Formula	System	Theory	Remark	Shift of the vacuum level by the adsorbate (relative to the adsorbate-free surface) [eV]
(101) face of alpha-cristobalite (SiO$_{2}$) bearing 4.9 fluorine atoms per square nanometer	reacted ZrCp(NMe2)3 (split into C9H17FN2Zr (with F from the slab, with no bond to the surface) and C2H6N (on Si)), surface coverage 0.61 nm⁻²	r2SCAN on r2SCAN+rVV10 geometries	other products may be lower	-0.80
bare β-Si3N4(0001)	intact adsorbed SiMe2(NMe2)2, coverage 0.67 per nm²	r2SCAN on r2SCAN+rVV10 geometries	the surface is metastable, as it has a lower form; at best metastable, as a reacted form is lower	-1.43
amorphous Al2O3 with 7.2 F per nm²	intact adsorbed SiH2I2, coverage 0.90 per nm²	r2SCAN on r2SCAN+rVV10 geometries	one small patch, and a learned potential made the glass; the surface is metastable, as it has a lower form	-0.60
hydroxylated m-ZrO$_{2}$($\bar{1}$11) slab with 4.5 bridge-bonded OH per nm² of surface	intact adsorbed AlEt3, surface coverage 0.75 nm⁻²	r2SCAN on r2SCAN+rVV10 geometries	a bond of the surface opens	0.47
Si(100)-(2×1) with every dimer capped by one OH and one H, the OH groups aligned on one side of the row	intact adsorbed H2O2, surface coverage 0.85 nm⁻²	r2SCAN on r2SCAN+rVV10 geometries	the surface is metastable, as it has a lower form; at best metastable, as a reacted form is lower	0.12
amorphous HfO$_{2}$ surface at a coverage of 6.7 F atoms per nm²	intact adsorbed acetic acid, surface coverage 0.84 nm⁻²	r2SCAN on r2SCAN+rVV10 geometries	one small patch, and a learned potential made the glass; the surface is metastable, as it has a lower form; at best metastable, as a reacted form is lower; a bond of the surface opens	-0.73
hydroxylated w-ZnO(10$\bar{1}$0), 3.0 OH_t + 3.0 OH_b + 3.0 H$_{2}$O per nm²	adsorbed product of the step O-H* + Sn(NMe2)4 → O-Sn(NMe2)3* + HNMe2, surface coverage 0.75 nm⁻²	r2SCAN on r2SCAN+rVV10 geometries	the product may have lower forms	-0.03
bare (10$\bar{1}$0) face of AlN	intact adsorbed CoCp(CO)2, surface coverage 1.08 nm⁻²	r2SCAN on r2SCAN+rVV10 geometries	-	-0.62
rutile SnO$_{2}$(110) hydroxylated to 4.7 terminal OH and 4.7 bridging OH per nm²	adsorbed product of the step O-GaMe2* + H2O → O-GaMe(OH)* + CH4 (earlier: GaMe3 binds at O-H and loses Me as CH4), surface coverage 0.78 nm⁻²	r2SCAN on r2SCAN+rVV10 geometries	the product may have lower forms	-0.16
hydroxylated hexagonal La$_{2}$O$_{3}$(0001) surface at a coverage of 10.0 OH nm⁻²	adsorbed product of the step O-H* + O-Ta(NMe2)4* → (O)2Ta(NMe2)3* + HNMe2 (earlier: Ta(NMe2)5 binds at O-H and loses NMe2 as HNMe2), surface coverage 0.83 nm⁻²	r2SCAN on r2SCAN+rVV10 geometries	one of several forms of this termination; the surface is metastable, as it has a lower form; the product may have lower forms	0.79
bare zinc-blende ZnS(110)	intact adsorbed EtOH, surface coverage 0.82 nm⁻²	r2SCAN on r2SCAN+rVV10 geometries	-	-0.60
bare (100)-oriented germanium surface with asymmetric dimers in a primitive (2×2) pattern	reacted Pt(MeCp)Me3 (split into C8H13Pt (on Ge) and CH3 (on Ge)), surface coverage 0.78 nm⁻²	r2SCAN on r2SCAN+rVV10 geometries	other products may be lower	-0.77
bare (111) face of Cu$_{2}$O	reacted CF3COOH (split into C2F3O2 (on Cu) and H (on O)), surface coverage 0.81 nm⁻²	r2SCAN on r2SCAN+rVV10 geometries	another termination may be more stable; the surface is metastable, as it has a lower form; includes a rearrangement of the slab; other products may be lower	0.51